First-principles data

- cubic NaBaAs (F-43m, cubic): RPA@r2SCAN formation energy -0.99 eV atom⁻¹
- hexagonal SrPdO3 (P6322, hexagonal): SevenNet-0 (machine-learned potential) formation energy -1.42 eV atom⁻¹
- SrBi2Al2O7 (R32): r2SCAN (remark: without LO-TO splitting) highest-frequency Γ mode without LO–TO splitting 926 cm-1
- orthorhombic Ga2Al2N3As (Cmm2, orthorhombic), constrained to the Ga2Al2N3P lattice: HSE06 theoretical VBM–CBM gap 0.28 eV
- monoclinic ordered In0.25Al0.75N (Pm, monoclinic), -1% biaxial strain parallel to (010): PBEsol on HSE06 bands with spin–orbit coupling isotropic average of the electron mobility at T = 300 K 616.4 cm2/V·s, μn (∥ strain plane, avg., 300 K) 580.3 cm2/V·s, out-of-plane electron mobility at 300 K under in-plane strain 688.6 cm2/V·s, hole mobility μh at 300 K (averaged over directions) 40.99 cm2/V·s, average μh in the strain plane at 300 K 16.58 cm2/V·s, hole drift mobility perpendicular to the plane of strain (T = 300 K) 89.80 cm2/V·s
- Sc2Te (I4/mmm), -1.5% biaxial strain in the (001) plane: PET-OMat-S (machine-learned potential) volume 22.5 Å^3/atom
- monoclinic GePbN2O (Cm, monoclinic): r2SCAN effective mass of electrons 0.30 m0
- MgCuZn2 (Cmmm): MACE-MPA-0 (machine-learned potential) volume 15.0 Å^3/atom
- rhombohedral Ba4MgTe5 (R-3m, rhombohedral): r2SCAN direction-averaged hole mass mh (harmonic mean) 0.530 m0
- hexagonal MgGa2 (P6/mmm, hexagonal): LAK formation energy -0.04 eV atom⁻¹ [measured: MgGa2 (phase not stated): formation enthalpy -27.72 kJ/mol (derived from measured fusion and liquid mixing enthalpies, fusion and mixing calorimetry)]
- rhombohedral Sn2Hg3Se2Te3 (R3m, rhombohedral): r2SCAN+rVV10 density of states N(E) averaged over approximately EF ± 0.2 eV 0.271 states/eV per atom
- tetragonal SrFeCoP2 (I-4m2, tetragonal): MACE-MPA-0 (machine-learned potential) compression modulus 92 GPa
- monoclinic Ag2Ga2GeO6 (C2/m, monoclinic): HSE06 theoretical VBM–CBM gap 2.43 eV
- trigonal ordered TiS0.4Se1.2Te0.4 (P3m1, trigonal): rVV10 volume 23.1 Å^3/atom
- tetragonal Mg2BeZnSe4 (I-42m, tetragonal): PET-MAD-S 1.6+D3(BJ) (machine-learned potential) Hill-averaged shear modulus GH 25.40 GPa, Hill Young's modulus EH 66.51 GPa, elastic constant C11 76.92 GPa, elastic constant C12 47.83 GPa, elastic constant C13 47.06 GPa, elastic constant C33 85.95 GPa
- tetragonal PdPt2Al3 (P4/mmm, tetragonal): r2SCAN crystallographic density Dx 11.14 g/cm^3, avg. NN distance rNN 2.649 angstrom, a 3.077 angstrom, c-axis length 9.092 angstrom, avg. NN distance at the Pt site (8 neighbors) 2.651 angstrom